compound, space group, system, theory, remark, result
TiSi, Pnma, "antisite disorder, long-range order parameter 0.75, where 1 is ordered and 0 random", DFT-PBEsol, "the lattice partly rebuilt itself on relaxing; a cell changed shape, which a film might not allow", typical Si–Si nearest-neighbor distance 2.39 Å; typical nearest-neighbor distance from Si to Ti 2.52 Å; typical Ti–Ti nearest-neighbor distance 2.91 Å
Ru2Si, Pnma, "randomly placed Ru vacancies, 6.2 per 100 lattice sites, or 9% of the Ru sites", DFT-PBEsol, -, typical Si–Si nearest-neighbor distance 3.15 Å; typical nearest-neighbor distance from Si to Ru 2.38 Å; typical Ru–Ru nearest-neighbor distance 2.66 Å
CoSi, P213, "vacancies created by randomly removing Si atoms, starting from ferromagnetic order, with defects on 24% of silicon positions, or 12.0 out of 100 sites in the crystal", DFT-PBEsol, -, typical Si–Si nearest-neighbor distance 2.63 Å; typical nearest-neighbor distance from Si to Co 2.24 Å; typical Co–Co nearest-neighbor distance 2.59 Å
NiSi, Pnma, "randomly placed Ni atoms on Si sites, 6.2 per 100 lattice sites, or 12% of the Si sites", DFT-PBEsol, "many defects may have changed form on relaxing; a cell changed shape, which a film might not allow; not fully relaxed", typical Si–Si nearest-neighbor distance 2.57 Å; typical nearest-neighbor distance from Si to Ni 2.26 Å; typical Ni–Ni nearest-neighbor distance 2.50 Å
Co, P63/mmc, "randomly placed Si atoms on Co sites, 12.0 per 100 lattice sites, begun with parallel moments", DFT-PBEsol, -, typical Si–Si nearest-neighbor distance 2.65 Å; typical nearest-neighbor distance from Si to Co 2.36 Å; typical Co–Co nearest-neighbor distance 2.41 Å
Si3W5, I4/mcm, "vacancies created by randomly removing W atoms, W-site fraction 10%, overall site fraction 6.2/100", DFT-PBEsol, -, typical Si–Si nearest-neighbor distance 3.14 Å; typical nearest-neighbor distance from Si to W 2.50 Å; typical W–W nearest-neighbor distance 2.69 Å
Pd2Si, P-62m, "vacancies created by randomly removing Pd atoms, Pd-site fraction 9%, overall site fraction 5.8/100", DFT-PBEsol, "a cell changed shape, which a film might not allow", typical Si–Si nearest-neighbor distance 3.25 Å; typical nearest-neighbor distance from Si to Pd 2.39 Å; typical Pd–Pd nearest-neighbor distance 2.77 Å
SiTa2, I4/mcm, "vacancies created by randomly removing Ta atoms, Ta-site fraction 9%, overall site fraction 6.2/100", DFT-PBEsol, -, typical Si–Si nearest-neighbor distance 2.47 Å; typical nearest-neighbor distance from Si to Ta 2.58 Å; typical Ta–Ta nearest-neighbor distance 2.78 Å
Mo, Im-3m, "silicon atoms randomly occupying molybdenum lattice sites, c = 6.0/100 per lattice site", DFT-PBEsol, -, typical Si–Si nearest-neighbor distance 3.28 Å; typical nearest-neighbor distance from Si to Mo 2.67 Å; typical Mo–Mo nearest-neighbor distance 2.67 Å
Ir, Fm-3m, "silicon atoms randomly occupying iridium lattice sites, c = 12.0/100 per lattice site", DFT-PBEsol, -, typical Si–Si nearest-neighbor distance 2.94 Å; typical nearest-neighbor distance from Si to Ir 2.51 Å; typical Ir–Ir nearest-neighbor distance 2.66 Å
SiV3, Pm-3n, "disorder due to antisite defects, LRO parameter 0.75, ordered = 1, random = 0", DFT-PBEsol, -, typical Si–Si nearest-neighbor distance 2.69 Å; typical nearest-neighbor distance from Si to V 2.55 Å; typical V–V nearest-neighbor distance 2.32 Å
TiN, Fm-3m, "randomly placed Si atoms on Ti sites, 12.0 per 100 lattice sites, or 24% of the Ti sites", DFT-PBEsol, -, typical Si–Si nearest-neighbor distance 2.86 Å; typical nearest-neighbor distance from Si to Ti 2.92 Å; typical nearest-neighbor distance from Si to N 1.88 Å; typical Ti–Ti nearest-neighbor distance 2.85 Å; typical nearest-neighbor distance from Ti to N 2.06 Å; typical N–N nearest-neighbor distance 2.67 Å
Ni3Si, Pm-3m, "silicon atoms randomly occupying nickel lattice sites, Ni-site fraction 8%, overall site fraction 5.8/100", DFT-PBEsol, -, typical Si–Si nearest-neighbor distance 2.61 Å; typical nearest-neighbor distance from Si to Ni 2.34 Å; typical Ni–Ni nearest-neighbor distance 2.43 Å
Mo3Si, Pm-3n, "silicon atoms randomly occupying molybdenum lattice sites, Mo-site fraction 16%, overall site fraction 12.0/100", DFT-PBEsol, -, typical Si–Si nearest-neighbor distance 2.59 Å; typical nearest-neighbor distance from Si to Mo 2.61 Å; typical Mo–Mo nearest-neighbor distance 2.44 Å
RuSi, Pm-3m, "randomly placed Si vacancies, 2.8 per 100 lattice sites, or 6% of the Si sites", DFT-PBEsol, -, typical Si–Si nearest-neighbor distance 2.88 Å; typical nearest-neighbor distance from Si to Ru 2.46 Å; typical Ru–Ru nearest-neighbor distance 2.88 Å
Ru, P63/mmc, "silicon atoms randomly occupying ruthenium lattice sites, c = 6.2/100 per lattice site", DFT-PBEsol, -, typical Si–Si nearest-neighbor distance 3.61 Å; typical nearest-neighbor distance from Si to Ru 2.60 Å; typical Ru–Ru nearest-neighbor distance 2.60 Å
RhSi, P213, "randomly placed Rh atoms on Si sites, 6.2 per 100 lattice sites, or 12% of the Si sites", DFT-PBEsol, -, typical Si–Si nearest-neighbor distance 2.84 Å; typical nearest-neighbor distance from Si to Rh 2.41 Å; typical Rh–Rh nearest-neighbor distance 2.69 Å
PtSi, Pnma, "platinum atoms randomly occupying silicon lattice sites, Si-site fraction 24%, overall site fraction 12.0/100", DFT-PBEsol, "the perfect host distorts too; the lattice partly rebuilt itself on relaxing; a cell changed shape, which a film might not allow", typical Si–Si nearest-neighbor distance 2.80 Å; typical nearest-neighbor distance from Si to Pt 2.38 Å; typical Pt–Pt nearest-neighbor distance 2.71 Å